Simulation summary

Compound, Space group, System, Method, Remark, Highest optical phonon frequency at Γ [cm⁻¹]
Al3Ga2PAs4, Imm2, at 1 GPa, r2SCAN meta-GGA, without LO-TO splitting, 431